Calculated properties

At the DFT-r2SCAN level, Sn3PbO8 [No. 6] ((001) in-plane biaxial strain of -2%) shows a strong optical absorption onset E_onset at 10 μm⁻¹ of 2.769 eV, an optical reflectivity at a wavelength of 589 nm of 17.20 %, a 589 nm refractive index of 2.393, an absorption index k at 589 nm of 0.220, a 193 nm refractive index of 1.944 and an absorption index k at 193 nm of 0.655.